Ir₇Ga₃ [No. 12] (in the Co₇Ga₃ lattice) was studied in DFT-PBEsol, where its theoretical bandgap energy equals 0.00 eV.